According to optB88-vdW//rev-vdW-DF2, PF3 adsorbed on CsCl-type RuSi(110), Ru/Si termination, P precoverage 6.2 nm⁻² (in-plane cell area 0.97 nm²) (remark: the same calculation in rev-vdW-DF2 missed its lab check on clean surfaces) has a surface binding energy of the adsorbate, Eb (negative if bound) of -0.79 eV and an adsorption energy penalty vs. the clean surface (positive = weaker binding) of 0.74 eV.